DFT results

compound & system & theory & remark & common logarithm of the reaction probability per surface collision from the gas phase at 300 °C, layer blocking not included \\
\hline
elementary step Ru(CH2CHCHCH2)(CO)3* → Ru(CO)3* + CH2CHCHCH2* on Ru(0001) at an O precoverage of 10.1 nm⁻² & periodic surface cell of 1.59 square nanometres & harmonic transition-state theory on rev-vdW-DF2 & this method missed its lab check on clean surfaces' barriers; the barrier may be too high, as the path starts above the reactants' lowest state; only an estimate, as no saddle converged; may be too fast, as any rise to the separated fragments isn't counted & 0.0 \\
loss of one H atom from adsorbed (CH3)3CNH2 to the Mo(110) surface, leaving (CH3)3CNH* and H*, at a chlorine precoverage of 8.0 atoms per nm² & periodic surface cell of 1.12 square nanometres & harmonic transition-state theory on RPBE//rev-vdW-DF2 & the layer rearranges into a higher form than its reference, and a lower one may exist; may be too fast, as any rise to the separated fragments isn't counted & -27.2 \\